Relaxed structures from a DFT study of interstitial C near the interface of SiO2 on the polar faces of 4H-SiC (model 3)

They can include metastable forms and reference structures, such as a clean host or a free molecule. Learned potentials proposed many of the starting structures, and made any amorphous part.

A periodic cell (C92H8O62Si119, charge +2), relaxed in r2SCAN:
281
Lattice="11.0972 0 0 -0.4268 11.089 0 -0.2774 0.1456 26.3739" pbc="T T T"
C 4.137 4.501 0.585
C 3.284 7.491 0.571
C 0.049 0.058 0.728
C 8.042 0.792 0.651
C 5.041 1.529 0.677
C 1.97 2.188 0.728
C 10.139 3.015 0.705
C 7.146 3.765 0.658
C 1.164 5.226 0.72
C 6.322 6.713 0.738
C 5.518 9.653 0.654
C 9.306 5.971 0.773
C 0.342 8.179 0.769
C 8.518 8.989 0.801
C 2.426 10.416 0.821
Si 9.78 1.266 1.244
Si 3.728 2.756 1.201
Si 2.878 5.745 1.231
Si 6.749 2.03 1.282
Si 0.735 3.502 1.302
Si 8.857 4.245 1.291
Si 5.862 4.983 1.272
Si -0.096 6.461 1.335
Si 8.038 7.209 1.314
Si 5.023 7.949 1.268
Si 2.039 8.664 1.344
Si 7.182 10.19 1.343
Si 4.2 10.889 1.254
Si 10.238 9.453 1.377
Si 1.634 0.549 1.594
C 3.734 2.762 3.141
C 9.737 1.279 3.183
C 6.736 2.024 3.183
C 0.755 3.501 3.206
C 8.864 4.238 3.196
C 5.875 4.981 3.169
C 2.897 5.735 3.154
C -0.089 6.464 3.229
C 8.025 7.221 3.21
C 5.022 7.951 3.172
C 2.048 8.673 3.24
C 7.174 10.169 3.225
C 4.178 10.893 3.182
C 10.185 9.431 3.266
C 1.623 0.547 3.392
Si 6.309 0.302 3.825
Si 8.447 2.512 3.811
Si 5.447 3.259 3.789
Si 2.471 4.001 3.783
Si 10.573 4.739 3.822
Si 7.589 5.478 3.806
Si 4.606 6.223 3.78
Si 1.62 6.951 3.829
Si 9.733 7.702 3.845
Si 6.734 8.438 3.819
Si 3.752 9.173 3.832
Si 8.887 10.656 3.848
Si 3.353 1.051 3.858
Si 0.318 1.793 3.872
Si 0.775 9.89 3.919
C 6.307 0.297 5.732
C 8.444 2.515 5.727
C 5.451 3.259 5.705
C 2.475 4.002 5.699
C 10.581 4.741 5.734
C 7.595 5.479 5.718
C 4.626 6.228 5.677
C 1.623 6.956 5.734
C 6.735 8.435 5.726
C 3.746 9.175 5.743
C 3.335 1.047 5.759
C 0.325 1.783 5.767
C 9.726 7.703 5.753
C 0.767 9.904 5.807
C 8.877 10.65 5.756
Si 6.729 2.024 6.331
Si 3.749 2.774 6.34
Si 0.766 3.505 6.32
Si 8.872 4.245 6.335
Si 5.885 4.987 6.313
Si 2.937 5.734 6.27
Si -0.092 6.475 6.33
Si 8.015 7.205 6.345
Si 5.03 7.944 6.336
Si 1.618 0.554 6.385
Si 9.716 1.285 6.365
Si 2.046 8.674 6.384
Si 10.15 9.42 6.396
Si 7.164 10.153 6.352
Si 4.177 10.896 6.364
C 2.964 5.746 8.146
C 6.721 2.02 8.229
C 3.733 2.774 8.244
C 0.77 3.506 8.246
C 8.88 4.251 8.242
C 5.884 4.99 8.217
C 8.025 7.206 8.246
C 5.026 7.942 8.241
C 1.602 0.557 8.299
C 9.72 1.282 8.257
C -0.08 6.476 8.262
C 2.031 8.674 8.299
C 10.148 9.416 8.309
C 7.16 10.145 8.254
C 4.159 10.893 8.26
Si 1.264 5.251 8.594
Si 7.159 3.751 8.824
Si 4.184 4.489 8.837
Si 10.985 0.057 8.928
Si 8.005 0.784 8.856
Si 5.002 1.535 8.862
Si 2.042 2.281 8.907
Si 10.143 3.002 8.859
Si 9.299 5.982 8.872
Si 6.315 6.717 8.851
Si 3.327 7.452 8.87
Si 0.326 8.192 8.947
Si 8.44 8.921 8.916
Si 5.447 9.665 8.87
Si 2.454 10.404 8.91
C 1.573 5.309 10.446
C 7.971 0.765 10.741
C 7.149 3.747 10.697
C 6.288 6.72 10.743
C 4.966 1.534 10.755
C 2.014 2.296 10.845
C 10.088 2.964 10.759
C 4.178 4.471 10.76
C 9.241 5.995 10.782
C 3.29 7.452 10.81
C 8.431 8.913 10.847
C 5.422 9.657 10.766
C 2.43 10.398 10.816
C 10.961 0.066 10.858
C 0.299 8.194 10.906
Si 6.693 2.018 11.293
Si 8.835 4.241 11.334
Si 5.896 4.984 11.314
C 0.631 5.141 11.266
Si 5.022 7.942 11.399
Si 7.125 10.139 11.405
Si 4.148 10.892 11.398
Si 1.586 0.536 11.466
Si 9.617 1.254 11.46
Si 3.748 2.773 11.484
Si 3.099 5.754 11.527
Si 7.956 7.189 11.459
Si 2.021 8.698 11.514
Si 0.61 3.266 11.57
Si 10.11 9.457 11.551
Si -0.36 6.646 11.688
C 6.687 2.002 13.103
C 8.875 4.259 13.15
C 5.828 4.994 13.13
C 4.991 7.886 13.273
C 7.105 10.113 13.28
C 4.163 10.889 13.277
C 1.577 0.587 13.352
C 9.58 1.298 13.395
C 0.666 3.482 13.394
C 2.833 5.676 13.422
C 7.988 7.124 13.395
C 2.053 8.73 13.433
C 3.769 2.782 13.453
C 10.119 9.47 13.524
C -0.136 6.521 13.551
Si 6.292 0.339 13.795
Si 3.34 1.021 13.94
Si 0.2 1.749 13.944
Si 8.244 2.656 13.891
Si 5.622 3.303 13.906
Si 7.502 5.271 13.912
Si 4.62 6.147 13.901
Si 6.694 8.364 13.88
Si 10.448 4.742 13.976
Si 3.825 9.175 13.98
Si 8.731 10.662 14.043
Si 2.377 3.896 14.075
Si 1.641 7.025 14.078
Si 9.63 7.732 14.143
Si 0.783 9.994 14.108
C 7.124 3.735 15.126
O 6.418 0.565 15.404
O 0.071 1.857 15.548
O 4.803 5.915 15.498
O 6.641 8.241 15.498
O 3.413 0.849 15.555
O 10.089 4.727 15.575
H 9.555 7.73 15.62
O 4.189 9.17 15.599
O 2.051 3.635 15.696
O 1.89 7.238 15.681
O 1.012 10.247 15.741
O 8.409 10.661 15.665
H 7.125 3.728 16.212
Si 5.486 8.748 16.528
Si 7.062 11.105 16.493
Si 2.412 0.163 16.633
Si 1.031 2.655 16.588
Si 10.475 4.88 17.149
Si 4.656 6.02 17.11
Si 1.859 6.76 17.242
O 0.497 5.979 17.333
O 6.242 9.952 17.301
O 1.734 1.449 17.377
O 7.882 1.208 17.478
O 3.119 5.798 17.505
O 5.109 7.53 17.515
O 0.07 3.48 17.582
O 5.498 4.862 17.818
O 2.746 10.511 17.826
O 9.303 5.467 18.086
O 1.838 7.822 18.447
Si 7.593 1.671 18.985
O 7.035 3.185 19.012
Si 5.721 4.099 19.234
O 10.513 7.638 19.428
Si 2.596 10.519 19.449
Si 9.627 6.264 19.499
O 4.465 3.166 19.641
O 6.525 0.679 19.704
Si 0.909 8.214 19.74
O 8.997 1.614 19.783
O 1.162 9.824 19.829
O 3.843 9.599 19.931
O 3.079 0.928 20.07
O 8.185 6.674 20.065
O 5.98 5.217 20.364
O 10.457 5.168 20.372
O 5.886 7.867 20.519
Si 3.851 2.171 20.78
Si 6.769 6.551 20.825
Si 4.784 8.924 21.063
O 1.353 7.624 21.186
Si 6.283 0.594 21.323
Si 9.06 1.692 21.394
O 5.033 1.543 21.693
O 2.915 3.037 21.762
O 9.408 3.192 21.836
Si 10.365 4.487 21.839
O 5.582 10.153 21.774
O 10.144 0.663 21.991
O 7.616 1.225 21.991
O 2.783 5.686 22.092
O 3.818 8.111 22.059
Si 2.468 7.263 22.306
O 7.093 6.389 22.405
O 0.691 4.121 22.479
Si 2.294 4.241 22.634
O 9.649 5.579 22.767
O 8.75 9.638 23.242
Si 8.268 6.005 23.439
Si 9.518 11.055 23.427
O 2.014 7.59 23.865
O -0.109 11.011 24.096
O 2.72 4.184 24.213
O 8.682 7.284 24.319
Si 8.07 8.746 24.409
O 9.053 0.832 24.456
O 7.804 4.911 24.506
O 6.463 8.62 24.511
O 7.157 2.431 24.645
O 5.301 4.143 24.59
O 5.973 11.109 24.646
O 4.094 6.414 24.745
O 3.967 9.12 24.672
Si 3.179 7.737 25.033
Si 3.936 4.83 25.087
Si 7.61 0.993 25.165
Si 6.777 3.878 25.175
Si 5.396 9.681 25.166
Si 0.836 0.394 25.538
O 1.373 1.969 25.686
O 8.55 9.45 25.779
O 1.76 10.552 25.773
H 4.776 1.655 25.951
H 9.893 3.183 25.98
H 0.832 5.364 25.994
H 6.064 6.86 26.016
H 0.063 8.338 26.044
H 9.063 6.134 26.058

A periodic cell (C92H8O62Si119, charge +2), relaxed in r2SCAN:
281
Lattice="11.0972 0 0 -0.4268 11.089 0 -0.2774 0.1456 26.3739" pbc="T T T"
C 8.048 0.796 0.646
C 4.14 4.501 0.582
C 3.291 7.489 0.572
C 0.054 0.059 0.727
C 5.046 1.532 0.674
C 1.975 2.189 0.729
C 10.145 3.017 0.706
C 7.151 3.767 0.655
C 1.17 5.225 0.72
C 6.329 6.712 0.733
C 5.524 9.652 0.652
C 9.316 5.968 0.767
C 0.348 8.177 0.766
C 8.524 8.988 0.793
C 2.431 10.416 0.82
Si 9.787 1.268 1.243
Si 3.732 2.758 1.202
Si 2.882 5.743 1.232
Si 4.206 10.891 1.248
Si 6.755 2.032 1.279
Si 0.741 3.502 1.306
Si 8.863 4.245 1.292
Si 5.866 4.984 1.27
Si -0.089 6.459 1.334
Si 8.048 7.206 1.304
Si 5.029 7.947 1.265
Si 2.044 8.662 1.341
Si 7.189 10.193 1.333
Si 10.244 9.451 1.372
Si 1.639 0.55 1.594
C 3.738 2.765 3.144
C 9.745 1.283 3.182
C 6.742 2.026 3.18
C 0.761 3.503 3.211
C 8.87 4.24 3.198
C 5.877 4.982 3.17
C 2.899 5.732 3.155
C -0.081 6.461 3.229
C 8.039 7.216 3.198
C 5.03 7.946 3.171
C 2.053 8.671 3.238
C 7.184 10.174 3.211
C 4.184 10.897 3.174
C 10.192 9.429 3.26
C 1.629 0.55 3.391
Si 6.316 0.303 3.817
Si 8.453 2.513 3.811
Si 5.451 3.259 3.79
Si 2.473 4.001 3.793
Si 10.579 4.739 3.834
Si 7.592 5.478 3.805
Si 4.602 6.216 3.786
Si 1.625 6.946 3.832
Si 9.745 7.699 3.845
Si 6.755 8.441 3.793
Si 3.76 9.178 3.814
Si 8.897 10.66 3.84
Si 3.359 1.054 3.857
Si 0.325 1.798 3.881
Si 0.78 9.893 3.909
C 6.314 0.298 5.726
C 8.449 2.515 5.724
C 5.453 3.258 5.707
C 2.474 3.995 5.714
C 10.585 4.743 5.745
C 7.591 5.479 5.719
C 4.607 6.22 5.694
C 1.627 6.952 5.742
C 6.771 8.441 5.684
C 3.76 9.18 5.721
C 8.89 10.655 5.746
C 3.341 1.05 5.76
C 0.335 1.792 5.776
C 9.743 7.697 5.752
C 0.772 9.911 5.797
Si 6.735 2.026 6.33
Si 8.874 4.245 6.338
Si 5.878 4.984 6.321
Si 2.903 5.712 6.309
Si 8.033 7.203 6.331
Si 5.075 7.953 6.259
Si 2.052 8.682 6.341
Si 7.18 10.157 6.332
Si 1.624 0.56 6.386
Si 9.727 1.29 6.363
Si 3.755 2.776 6.352
Si 0.768 3.516 6.367
Si -0.08 6.465 6.367
Si 10.157 9.419 6.386
Si 4.184 10.9 6.355
C 5.102 7.96 8.129
C 6.723 2.021 8.228
C 8.876 4.249 8.236
C 5.864 4.986 8.233
C 2.899 5.72 8.238
C 8.038 7.205 8.233
C 7.18 10.149 8.237
C 1.613 0.551 8.301
C 9.726 1.284 8.253
C 3.736 2.776 8.256
C 0.772 3.517 8.276
C -0.075 6.475 8.284
C 2.05 8.682 8.269
C 10.163 9.42 8.295
C 4.165 10.893 8.261
Si 3.403 7.464 8.577
Si 8.016 0.791 8.847
Si 7.158 3.752 8.829
Si 6.339 6.71 8.816
Si 5.471 9.675 8.829
Si 10.991 0.06 8.923
Si 5.006 1.539 8.866
Si 2.042 2.281 8.918
Si 10.149 3.006 8.868
Si 4.155 4.488 8.888
Si 1.188 5.239 8.906
Si 9.308 5.976 8.871
Si 0.337 8.194 8.931
Si 8.455 8.918 8.899
Si 2.461 10.402 8.913
C 3.649 7.531 10.415
C 7.987 0.778 10.729
C 7.136 3.754 10.703
C 6.334 6.697 10.722
C 5.445 9.678 10.742
C 10.962 0.065 10.848
C 4.974 1.523 10.762
C 2.026 2.28 10.845
C 10.119 2.987 10.759
C 4.108 4.491 10.818
C 1.127 5.212 10.835
C 9.305 5.974 10.77
C 8.432 8.905 10.83
C 2.428 10.382 10.841
C 0.278 8.207 10.881
Si 6.702 2.02 11.293
Si 8.854 4.241 11.325
Si 5.856 4.975 11.328
C 2.813 7.284 11.327
Si 9.644 1.292 11.439
Si 0.692 3.47 11.444
Si 8.039 7.156 11.448
Si 5.234 7.983 11.422
Si 7.162 10.163 11.393
Si 4.149 10.89 11.413
Si 1.571 0.567 11.469
Si 3.743 2.746 11.5
Si -0.126 6.466 11.498
Si 10.092 9.459 11.536
Si 2.747 5.435 11.696
Si 1.811 8.851 11.698
C 6.689 1.997 13.102
C 8.88 4.254 13.148
C 5.831 4.983 13.141
C 0.679 3.505 13.33
C 4.979 7.876 13.252
C 7.106 10.111 13.264
C 4.161 10.879 13.292
C 1.567 0.582 13.355
C 9.578 1.297 13.361
C -0.093 6.485 13.409
C 7.997 7.11 13.373
C 3.763 2.764 13.493
C 10.111 9.464 13.502
C 2.823 5.617 13.582
C 2.012 8.749 13.559
Si 6.295 0.338 13.792
Si 0.194 1.786 13.88
Si 8.255 2.652 13.878
Si 5.626 3.291 13.921
Si 10.481 4.753 13.927
Si 7.512 5.258 13.909
Si 4.62 6.12 13.91
Si 6.72 8.358 13.87
Si 3.324 1.007 13.963
Si 9.678 7.685 14.047
Si 3.824 9.176 14.004
Si 8.736 10.668 14.024
Si 1.591 6.983 14.132
Si 2.344 3.852 14.153
Si 0.729 10.023 14.169
C 7.14 3.723 15.129
O 6.413 0.558 15.401
O 0.032 1.826 15.487
O 10.194 4.84 15.548
O 4.889 5.974 15.504
H 9.661 7.651 15.527
O 6.669 8.259 15.483
O 3.363 0.807 15.577
O 4.205 9.127 15.615
O 8.415 10.68 15.646
O 1.694 7.187 15.749
O 1.985 3.571 15.756
O 0.916 10.262 15.795
H 7.147 3.715 16.215
Si 5.527 8.749 16.535
Si 7.077 11.121 16.483
Si 0.918 2.598 16.596
Si 2.349 0.155 16.666
Si 4.723 6.047 17.114
Si 10.47 4.867 17.152
Si 1.844 6.711 17.303
O 6.271 9.963 17.298
O 1.637 1.418 17.407
O 7.886 1.227 17.467
O -0.129 3.374 17.542
O 3.182 5.851 17.479
O 5.198 7.541 17.545
O 0.617 5.76 17.566
O 5.531 4.861 17.815
O 2.711 10.508 17.84
O 9.291 5.541 18.024
O 1.817 7.812 18.472
Si 7.605 1.674 18.983
O 7.052 3.189 19.032
Si 5.73 4.097 19.234
O 10.49 7.656 19.436
Si 9.604 6.281 19.47
Si 2.583 10.52 19.464
O 4.471 3.158 19.621
O 6.535 0.678 19.695
O 9.01 1.602 19.777
Si 0.889 8.214 19.761
O 3.84 9.607 19.928
O 1.154 9.822 19.858
O 8.158 6.677 20.038
O 3.071 0.932 20.076
O 10.412 5.162 20.337
O 5.964 5.215 20.37
O 5.866 7.864 20.53
Si 3.856 2.176 20.772
Si 6.756 6.551 20.821
Si 4.773 8.932 21.066
O 1.324 7.617 21.208
Si 6.289 0.597 21.313
Si 9.069 1.687 21.388
O 5.042 1.549 21.681
O 2.928 3.051 21.752
O 9.415 3.188 21.829
Si 10.359 4.493 21.811
O 5.581 10.158 21.77
O 10.153 0.66 21.989
O 7.623 1.222 21.984
O 2.796 5.701 22.091
O 3.793 8.137 22.063
Si 2.456 7.272 22.314
O 0.697 4.142 22.436
O 7.096 6.389 22.398
Si 2.298 4.254 22.619
O 9.651 5.581 22.751
O 8.756 9.637 23.237
Si 8.272 6.003 23.429
Si 9.523 11.055 23.425
O 2.01 7.59 23.877
O -0.105 11.012 24.096
O 2.717 4.191 24.202
O 8.687 7.281 24.311
Si 8.077 8.745 24.402
O 9.057 0.833 24.451
O 7.81 4.908 24.497
O 6.469 8.62 24.508
O 7.157 2.432 24.641
O 5.302 4.145 24.587
O 5.978 11.109 24.644
O 4.097 6.414 24.744
O 3.971 9.118 24.673
Si 3.183 7.736 25.036
Si 3.935 4.829 25.081
Si 7.614 0.995 25.16
Si 6.78 3.881 25.171
Si 5.401 9.68 25.163
Si 0.842 0.396 25.537
O 1.38 1.971 25.686
O 8.561 9.449 25.772
O 1.764 10.552 25.772
H 4.778 1.662 25.948
H 9.9 3.188 25.981
H 0.839 5.362 25.994
H 6.068 6.857 26.011
H 0.07 8.332 26.041
H 9.077 6.123 26.051

A periodic cell (C92H8O62Si119, charge +2), relaxed in r2SCAN:
281
Lattice="11.0972 0 0 -0.4268 11.089 0 -0.2774 0.1456 26.3739" pbc="T T T"
C 4.116 4.482 0.596
C 3.262 7.468 0.577
C 0.028 0.035 0.732
C 8.021 0.771 0.655
C 5.019 1.508 0.682
C 1.95 2.166 0.734
C 10.119 2.994 0.71
C 7.124 3.747 0.66
C 1.145 5.203 0.728
C 6.302 6.691 0.744
C 5.497 9.629 0.661
C 9.287 5.948 0.775
C 0.322 8.155 0.775
C 8.497 8.966 0.803
C 2.405 10.392 0.828
Si 9.761 1.244 1.25
Si 3.707 2.735 1.211
Si 2.856 5.722 1.245
Si 6.728 2.01 1.286
Si 0.716 3.479 1.31
Si 8.837 4.223 1.298
Si 5.841 4.963 1.285
Si -0.116 6.437 1.343
Si 8.019 7.186 1.319
Si 5.001 7.924 1.278
Si 7.162 10.167 1.347
Si 4.179 10.867 1.26
Si 2.017 8.64 1.354
Si 10.218 9.429 1.382
Si 1.614 0.526 1.601
C 9.719 1.256 3.185
C 6.716 2.001 3.185
C 3.714 2.74 3.15
C 0.737 3.477 3.212
C 8.844 4.215 3.2
C 5.85 4.96 3.182
C 2.874 5.709 3.165
C -0.108 6.438 3.236
C 8.006 7.196 3.213
C 5 7.921 3.184
C 2.029 8.646 3.248
C 7.154 10.144 3.226
C 4.159 10.868 3.185
C 10.165 9.406 3.269
C 1.604 0.523 3.397
Si 6.291 0.278 3.826
Si 8.428 2.488 3.814
Si 5.427 3.235 3.798
Si 2.448 3.978 3.802
Si 10.554 4.713 3.833
Si 7.567 5.455 3.814
Si 4.575 6.194 3.807
Si 1.6 6.922 3.845
Si 6.715 8.413 3.823
Si 3.733 9.149 3.836
Si 8.867 10.633 3.848
Si 3.335 1.027 3.862
Si 0.299 1.772 3.882
Si 9.714 7.675 3.852
Si 0.757 9.865 3.92
C 6.292 0.272 5.733
C 8.426 2.488 5.726
C 5.433 3.233 5.712
C 2.453 3.972 5.718
C 10.562 4.712 5.739
C 7.569 5.454 5.723
C 4.579 6.194 5.715
C 1.602 6.926 5.75
C 6.716 8.408 5.728
C 3.732 9.151 5.745
C 3.32 1.021 5.761
C 0.309 1.763 5.774
C 9.709 7.672 5.755
C 0.751 9.878 5.806
C 8.856 10.627 5.751
Si 6.714 1.999 6.333
Si 3.733 2.748 6.349
Si 8.852 4.218 6.335
Si 5.858 4.962 6.329
Si 2.88 5.691 6.34
Si 7.998 7.178 6.347
Si 5.012 7.914 6.34
Si 1.6 0.531 6.378
Si 9.702 1.262 6.364
Si 0.748 3.488 6.361
Si -0.108 6.436 6.351
Si 2.032 8.646 6.377
Si 10.128 9.396 6.379
Si 7.147 10.127 6.352
Si 4.164 10.871 6.36
C 6.711 1.993 8.232
C 3.725 2.742 8.248
C 8.859 4.221 8.231
C 5.855 4.964 8.232
C 2.876 5.687 8.244
C 8.004 7.181 8.249
C 5.014 7.913 8.242
C 1.594 0.531 8.292
C 9.706 1.255 8.256
C 0.753 3.485 8.267
C -0.105 6.439 8.254
C 2.027 8.647 8.297
C 10.127 9.403 8.283
C 7.147 10.119 8.259
C 4.157 10.867 8.261
Si 7.143 3.728 8.823
Si 7.999 0.761 8.857
Si 4.997 1.511 8.863
Si 2.032 2.257 8.907
Si 10.136 2.979 8.859
Si 4.15 4.456 8.867
Si 1.171 5.21 8.88
Si 9.283 5.95 8.857
Si 6.301 6.69 8.86
Si 3.324 7.394 8.851
Si 0.291 8.162 8.871
Si 8.432 8.895 8.908
Si 5.438 9.634 8.873
Si 2.453 10.393 8.88
Si 10.552 11.125 8.914
C 7.993 0.752 10.746
C 10.137 2.972 10.75
C 7.141 3.732 10.698
C 4.982 1.502 10.767
C 2.034 2.255 10.839
C 4.142 4.452 10.776
C 1.167 5.216 10.797
C 9.298 5.954 10.754
C 6.305 6.702 10.761
C 3.329 7.372 10.774
C 0.279 8.165 10.808
C 8.45 8.889 10.847
C 5.436 9.63 10.781
C 2.444 10.377 10.816
C 10.546 11.133 10.849
Si 2.025 8.612 11.164
Si 6.71 2.002 11.286
Si 8.857 4.218 11.292
Si 5.863 4.967 11.309
Si 9.657 1.281 11.427
Si 0.724 3.491 11.397
Si 2.87 5.654 11.431
Si -0.114 6.432 11.424
Si 8.018 7.14 11.43
Si 5.022 7.914 11.403
Si 7.15 10.124 11.394
Si 4.172 10.863 11.399
Si 1.582 0.533 11.451
Si 3.752 2.747 11.465
Si 10.142 9.428 11.51
C 1.978 8.355 13.033
C 6.705 2.004 13.107
C 8.872 4.24 13.114
C 5.84 4.993 13.134
C 0.697 3.533 13.286
C 5.009 7.905 13.322
C 7.136 10.105 13.284
C 4.203 10.913 13.312
C 1.585 0.622 13.363
C 9.606 1.307 13.371
C 2.883 5.63 13.408
C -0.107 6.457 13.377
C 8.034 7.099 13.361
C 3.787 2.769 13.469
C 10.158 9.463 13.528
Si 6.358 0.358 13.812
Si 0.205 1.854 13.876
Si 8.267 2.658 13.879
Si 5.639 3.308 13.912
Si 10.456 4.724 13.886
Si 7.524 5.259 13.89
Si 4.633 6.139 13.897
Si 6.774 8.338 13.878
Si 3.35 1.036 13.971
Si 2.386 3.889 14.038
Si 1.588 6.75 14.045
C 2.193 9.182 13.979
Si 8.76 10.677 14.018
Si 9.701 7.674 14.051
Si 4.105 9.282 14.177
Si 0.595 10.236 14.321
C 7.155 3.734 15.124
O 6.473 0.519 15.434
O 0.109 1.954 15.492
O 10.111 4.799 15.498
O 4.834 5.955 15.501
H 9.707 7.618 15.53
O 6.806 8.209 15.503
O 3.365 0.778 15.579
O 1.843 7.287 15.579
O 2.054 3.723 15.672
O 8.501 10.713 15.651
O 4.42 9.207 15.766
O 0.752 10.462 15.933
H 7.16 3.733 16.21
Si 7.171 11.128 16.509
Si 1.017 2.768 16.559
Si 5.742 8.699 16.623
Si 2.333 0.282 16.727
Si 10.452 4.96 17.079
Si 4.705 6.032 17.109
Si 1.843 6.85 17.186
O 0.516 6.019 17.267
O 1.754 1.629 17.413
O 6.49 9.917 17.365
O 7.92 1.26 17.48
O 0.016 3.557 17.537
O 3.146 5.967 17.473
O 5.332 7.467 17.569
O 5.422 4.786 17.797
O 2.652 10.578 17.881
O 9.291 5.554 18.02
O 1.764 7.925 18.374
Si 7.604 1.693 18.996
O 7.027 3.2 19.035
Si 5.688 4.084 19.237
O 10.491 7.645 19.437
Si 9.594 6.278 19.477
Si 2.557 10.532 19.508
O 6.53 0.694 19.699
O 4.443 3.147 19.662
Si 0.886 8.222 19.737
O 9.006 1.625 19.794
O 3.823 9.607 19.924
O 1.133 9.826 19.899
O 8.147 6.676 20.036
O 3.042 0.929 20.139
O 5.93 5.24 20.328
O 10.401 5.152 20.331
O 5.867 7.882 20.511
Si 3.838 2.172 20.822
Si 6.737 6.556 20.81
O 1.378 7.571 21.139
Si 4.77 8.937 21.061
Si 6.286 0.604 21.32
Si 9.068 1.686 21.407
O 5.038 1.547 21.707
O 2.908 3.035 21.803
Si 10.347 4.5 21.817
O 5.576 10.163 21.761
O 9.425 3.181 21.851
O 10.134 0.639 21.999
O 7.616 1.23 21.991
O 2.822 5.683 22.099
O 3.805 8.131 22.058
Si 2.473 7.253 22.299
O 0.687 4.177 22.445
O 7.06 6.373 22.386
Si 2.287 4.257 22.649
O 9.613 5.59 22.731
O 8.725 9.619 23.244
Si 8.233 5.989 23.425
Si 9.497 11.033 23.437
O 2.002 7.576 23.852
O -0.131 10.986 24.105
O 2.682 4.194 24.232
O 8.646 7.261 24.312
Si 8.042 8.727 24.411
O 9.028 0.816 24.455
O 7.777 4.881 24.48
O 6.435 8.601 24.509
O 7.126 2.409 24.65
O 5.272 4.126 24.594
O 3.942 9.105 24.677
O 5.952 11.087 24.651
O 4.077 6.402 24.753
Si 3.156 7.721 25.039
Si 3.914 4.819 25.104
Si 7.587 0.974 25.172
Si 6.751 3.86 25.177
Si 5.372 9.661 25.175
Si 0.818 0.37 25.547
O 1.358 1.944 25.689
O 8.527 9.428 25.78
O 1.739 10.524 25.779
H 4.75 1.634 25.956
H 9.873 3.163 25.985
H 0.816 5.343 26.002
H 6.042 6.836 26.022
H 9.044 6.106 26.06
H 0.046 8.312 26.05
